DFT results

BaPdN (space group P4_2/mmc, #131) by DFT-r2SCAN -> density of states within about 0.4 eV of the Fermi energy 0.425 states/eV per atom